DFT results

rutile SnO2 in P42/mnm, vacancy on O's site, charge +2, no free-carrier scattering, averaged over directions
functional: r²SCAN + T-matrix and Boltzmann transport
remark: this method missed its lab check on dopants that give free carriers; the defect's scattering is probably a little low; a lower structure may have been missed; this charge state may not be the stable one
defect density threshold for 10% suppression of κ_ph at room temperature: 2.5e+19 cm^-3
defect density threshold for 50% suppression of κ_ph at room temperature: 3.3e+20 cm^-3

HfO₂ with the monoclinic P21/c structure and dual cation substitution by Y (3.12%) and Nb (3.12%), zero pressure, one Hf₃₀YNbO₆₄ SQS
functional: HSE06 on r²SCAN+rVV10 geometries
remark: not checked against measurements
E − E_Pca2_1: -65.1 meV per formula unit

cubic wolfram (W) in Im3̄m, step edge parallel to [11̄0] between (110) terraces, no reconstruction, monolayer-high
functional: r²SCAN+rVV10 on rescaled PBEsol geometries
remark: this method missed its lab check
step line energy normalised by that of a step running along [11̄1]: 1.15
isolated-step energy per unit length (extrapolated from terrace widths of 4.7 to 14.2 Å): 248.8 meV/Å

the reaction OC(O)CC(O)CF2O* → OC(O)CC(O)CFO* + F* on Cu(111)
functional: r²SCAN+rVV10//rev-vdW-DF2
remark: not checked against measurements
surface reaction energy ΔE, each adsorbate in its own cell: -0.43 eV

amorphous In-Ga oxide (In:Ga = 1:1), O atom (bonded to 1 In and 2 Ga; 3.42 Å from the defect) at an O vacancy (charge 0; the missing O was bonded to 2 In and 1 Ga; nearest metals In at 1.8 Å, In at 2.3 Å, Ga at 3.0 Å, Ga at 3.1 Å and Ga at 3.3 Å)
functional: r2SCAN meta-GGA
remark: not checked against measurements; a learned potential made the glass; with the core hole its sign may differ
O 1s binding energy shift without final-state effects, relative to the O average in the defect-free film: -0.13 eV
initial-state oxygen 1s core-electron binding energy minus that of the same atom without the defect: 0.08 eV

isolated neutral H–Nb atom pair, collision treated classically, repulsive wall only, lowest state found, as a function of relative translational energy
functional: scalar-relativistic r²SCAN
remark: not checked against measurements
momentum-transport cross section for collisions at 100 eV: 1.10 Å²
momentum-transport cross section for collisions at 300 eV: 0.507 Å²
momentum-transport cross section for collisions at 1000 eV: 0.168 Å²
momentum-transport cross section for collisions at 3000 eV: 0.0531 Å²

gas-phase dissociative electron attachment e⁻ + YHEt2 → YEt2 + H⁻
functional: CCSD(T)//ωB97X-D3(BJ)
remark: not checked against measurements
thermodynamic threshold energy at 0 K: 2.42 eV

In-Ga-O in the amorphous phase (In:Ga at. ratio 1:5), O atom (bonded to 3 Ga at 1.86 to 1.97 Å), defect-free, melt-quenched sample 1
functional: LAK on r²SCAN geometries
remark: such values missed their lab check; a learned potential made the glass
¹⁷O quadrupole coupling constant (C_Q): 6.40 MHz